Computed values

Li₅In₄ (P3̄m1, #164), structure optimized with r2SCAN by DFT (PBEsol) -> ρλ along the a axis at constant λ 23.4 ×10⁻¹⁶ Ω m², ρ₀λ product along c (constant mean free path approximation) 24.1 ×10⁻¹⁶ Ω m², ρ×λ figure of merit (constant mean free path, from the isotropic average of the conductivity tensor) 23.6 ×10⁻¹⁶ Ω m²
clean Co(0001), O atom (bonded to Mo, and to 3 Co of the surface) of intact adsorbed MoO2Cl2, surface coverage 1.19 nm⁻² by r2SCAN ΔSCF on r2SCAN+rVV10 geometries (remark: its lab check passed, but had no case like this; partly dissociated, with a bond stretched by over 18%; at best metastable, as a reacted form is lower) -> BE(O 1s) relative to the Fermi edge with single-line experimental calibration 530.42 eV
the gas-phase dissociative electron attachment e⁻ + Mo(O)HCl → MoHCl + O⁻ by ωB97M-V//ωB97X-D3(BJ) (remark: not checked against measurements; unsure, as CCSD(T) disagrees) -> thermochemical onset at 0 K 5.05 eV
clean Ru(0001), reaction HfCp(OMe)3 → C8H13HfO3* + H* (by C-H scission; HfCp(OMe)3 = (cyclopentadienyl)trimethoxohafnium) at a full inhibitor layer of bis(dimethylamino)dimethylsilane (bound by SiMe2(NMe2)2 → SiC6H17N2* + ½ H2; 1.9 per nm²), 1.57 nm² supercell, gas pressure 10 Pa by transition-state theory on optB88-vdW//r2SCAN+rVV10 (remark: not checked against measurements; an unconfirmed saddle; assumes that the H is carried off; with estimated vibrations) -> base-10 logarithm of the per-site net rate in s⁻¹ at 150 °C, assuming no competing reactions -7.9, base-10 logarithm of the per-site net rate in s⁻¹ at 250 °C, assuming no competing reactions -7.6, base-10 logarithm of the per-site net rate in s⁻¹ at 350 °C, assuming no competing reactions -7.3
polar orthorhombic (Pca21) Hf0.5Zr0.5O2 with Gd on 6.25% of the cation sites and compensating vacancies on 1.56% of the O sites, (001) film at -2% biaxial strain, one quasi-random Hf15Zr15Gd2O63 cell, uniform polarization reversal with oxygen crossing the cation planes, through Pbcm by DFT (PBEsol) (remark: the same calculation in r2SCAN+rVV10 missed its lab check; real films switch at far lower fields) -> E_c (intrinsic, max. path slope, forward) 18.6 MV/cm, intrinsic coercive field from the maximum slope of the switching path, backward 17.6 MV/cm
Pt(111) slab with a NO adsorbate layer, slab cell with a surface area of 1.29 nm² by r2SCAN+rVV10//rev-vdW-DF2 -> E_ads per adsorbate at 0.8 nm⁻² (average, negative = bound) -2.18 eV, E_ads per adsorbate at 2.3 nm⁻² (average, negative = bound) -2.10 eV, E_ads per adsorbate at 4.7 nm⁻² (average, negative = bound) -1.94 eV, E_ads per adsorbate at 7.0 nm⁻² (average, negative = bound) -1.81 eV, E_ads per adsorbate at 9.3 nm⁻² (average, negative = bound) -1.70 eV, E_ads per adsorbate at 11.7 nm⁻² (average, negative = bound) -1.51 eV
substitutional Y at the Si site in an amorphous SiO₂ stack between Ru(0001) electrodes with 1.1 extra O/nm², 2.6 Å from the outer electrode plane, interface 1, nearest neighbours 4 O, 10.5×10¹³ per cm² by HSE06 hybrid DFT (remark: one site in one model; run without spin) -> number of electrons transferred from the defect to the electrode (Bader) -0.26, q_B(Y), the net Bader charge 2.21 e
CuAl₂ (copper dialuminide) (I4/mcm, #140), S atom occupying a Cu lattice site (SCu) by r2SCAN meta-GGA -> defect relaxation volume (192-site supercell) 10.4 Å3, minimum interatomic distance between the defect atom and Al 2.39 Å, distance of the S defect atom from the centre of its site 0.58 Å
(111)-oriented TiN with O on every N site of the next growth layer and H attached to one of every three such O atoms, C atom (in C7H18NSi, which has no bond to the surface; bonded to 3 H and Si; C-Si 1.85 Å; one of 2 alike) of reacted trimethyl(pyrrolidino)silane (turned into C7H18NSi (with H from the slab, with no bond to the surface)), surface coverage 1.08 nm⁻² by r2SCAN ΔSCF on r2SCAN+rVV10 geometries (remark: not checked against measurements; an idealized termination; other products may be lower; the hole is probably overscreened in this small cell; a charge-transfer final state, so the main line may lie higher) -> core-level C 1s binding-energy shift (relative to C bonded to 3 H and Si in gaseous SiMe3(NC4H8), after adding the adsorbate-free surface's work function) -0.19 eV, final-state (screening) part of the C 1s shift (relative to C bonded to 3 H and Si in gaseous SiMe3(NC4H8), after adding the adsorbate-free surface's work function) -1.53 eV
RuAl(100) slab with one Pd atom substituted at the Ru site 1.3 Å below its Al-terminated surface by r2SCAN+rVV10 on rescaled rev-vdW-DF2 geometries (remark: the same calculation in rev-vdW-DF2 missed its lab check on pure metals) -> ΔE_sub (Pd from Pd(s), Ru to Ru(s)) -0.51 eV, ΔE_seg (this site minus the equivalent site at 4.3 Å depth) 0.50 eV
gaseous CoCl2Br, name: bromodichlorocobalt by ωB97X-D3(BJ) -> Co Hirshfeld charge 0.38 e, net charge on each Cl atom from Hirshfeld population analysis -0.14 e, Br Hirshfeld charge -0.10 e, Co Hirshfeld spin population 2.89, Hirshfeld ρ_s per Cl atom 0.36, Br Hirshfeld spin population 0.40
wurtzite zinc oxide (P6₃mc, #186), Ti atom occupying a Zn lattice site (TiZn), minimum-energy configuration at every charge state by r2SCAN meta-GGA (remark: not checked against measurements) -> V_rel (q = +2, E_F = VBM) 8.3 Å3, relaxation volume of the defect with charge +2, electron chemical potential at the CBM 11.6 Å3, dE_f/dε_∥ ((001) biaxial strain, tension positive, charge state +2, E_F = E_VBM) -112 meV/%, linear coefficient of E_f(ε) for uniaxial stress in the [100] direction, ε > 0 in tension, charge state +2, ε_F at the VBM -29 meV/%
reaction intermediate of Pt(CH₂CHCH₂)₂ + AlCl₃ → Pt(CH₂CHCH₂)Cl + Al(CH₂CHCH₂)Cl₂ (ligand exchange, gas phase), in the singlet state, with the new bonds and those yet to be cleaved by ωB97X-D3(BJ) -> S_rel (298 K, 1 bar, separated reactants as zero) -165.6 J/(mol K), sum of Hirshfeld charges on the atoms of the first reactant 0.31 e
layered hexagonal (held flat) Ga0.75Sc0.25N with Lu on 2.08% of the cation sites, stress-free, one quasi-random Ga35Sc12LuN48 cell by r2SCAN meta-GGA (remark: not checked against measurements) -> energy relative to the wurtzite-type (B4) structure 266.9 meV per formula unit
second transition state in the aqueous oxidation of the Ge-Si bond of Ge(OSiH3)3-SiH3 (a cluster model of SiGe under its native oxide) by peracetic acid, 3 further explicit waters, etchant at 1 mol/L, multistep oxidation; at this point: Ge-Si breaks and H transfer by ωB97M-V/SMD//B3LYP-D4 -> bond order (Wiberg) of the Ge–Si linkage to the departing fragment 0.41, IAO-derived charge of the germanium center 1.00 e, IAO charge q(Si) of the leaving atom 0.83 e
ZnInGaO₄ (indium gallium zinc oxide) (R3m, #160), Zr atom occupying a Ga lattice site (ZrGa), orientationally averaged, ordered configuration, 1×10²⁰ cm⁻³ defects in the +1 charge state, without scattering by free carriers by r2SCAN + T-matrix and Boltzmann transport (remark: this method missed its lab check on dopants that give free carriers; the defect's scattering is probably a little low; the real, disordered material conducts heat much less well) -> κ_ph at 300 K for a 20 nm phonon-boundary scattering length 5.44 W m-1 K-1, κ_ph at 300 K for a 100 nm phonon-boundary scattering length 9.70 W m-1 K-1, κ_ph at 300 K for a 1000 nm phonon-boundary scattering length 16.6 W m-1 K-1